Calculations on Cd2MgSn2Te5 (#119) with r2SCAN meta-GGA yield a ρ of 4.824 g/cm³, a ⟨dNN⟩ of 2.909 Å, a lattice parameter a of 4.657 Å, a c of 35.69 Å and a mean Sn-site bond distance (CN = 4) of 3.092 Å.